Computed values

formula; symmetry; theory; Co 3d PDOS per atom integrated over occupied states; cobalt 3d band centre (filled states only, Fermi level at zero) [eV]; Sn 5s PDOS per atom integrated over occupied states; tin 5s band centre (filled states only, Fermi level at zero) [eV]; Sn 5p PDOS per atom integrated over occupied states; tin 5p band centre (filled states only, Fermi level at zero) [eV]
Co21Sn2B6; Fm-3m; DFT-r2SCAN; 7.8; -2.48; 1.4; -8.84; 3.0; -4.52